First-principles data

Task: estimate the HSE06 result for trigonal Sc2AlN3 [P-3m1] (under uniaxial strain of +3% in the [1-100] direction, other dimensions fixed).
Answer: calculated min. direct gap 3.065 eV